First-principles data

compound & system & method & remark & result \\
\hline
w-AlN & Au_Al defect, charge +2, spin 1, about C3v symmetry, nucleus: N with 4 Al at 1.91 to 2.13 Å, 3.03 Å from the atom with the most spin & HSE06 & - & ¹⁴N Fermi contact hyperfine constant 0.72 MHz; ¹⁴N anisotropic hyperfine constant b (A∥ = a + 2b) 0.17 MHz; ¹⁴N nuclear quadrupole coupling constant 2.48 MHz; nuclear quadrupole coupling asymmetry η 0.00; N↑ − N↓ in the atom's Voronoi cell 0.024 electrons; net s-electron spin within the atom's projector augmented-wave sphere 0.001 electrons \\
zinc-blende BN & (O_N–Hᵢ) defect complex, charge +1, spin 1/2, about C3v symmetry, nucleus: N with 4 B at 1.52 to 1.58 Å, 3.26 Å from the atom with the most spin, mean of 3 alike & r2SCAN on HSE06 geometries & this charge is never the stable one; in a test radical the isotropic part was over 25% off the all-electron value & ¹⁴N Fermi contact hyperfine constant 0.62 MHz; ¹⁴N anisotropic hyperfine constant b (A∥ = a + 2b) 0.28 MHz \\
α-GaN & (Fe_Ga–Li_Ga) defect complex, charge 0, spin 5/2, about C1 symmetry, nucleus: N with 3 Ga at 1.94 to 1.96 Å and 1 Li at 2.30 Å, 3.84 Å from the atom with the most spin & PBEsol on HSE06 geometries & the ground state is unsure; may be spin-contaminated; not a gapped ground state in this method & ¹⁴N Fermi contact hyperfine constant 2.91 MHz; ¹⁴N anisotropic hyperfine constant b (A∥ = a + 2b) 4.58 MHz; ¹⁴N nuclear quadrupole coupling constant 1.85 MHz; N↑ − N↓ in the atom's Voronoi cell 0.499 electrons \\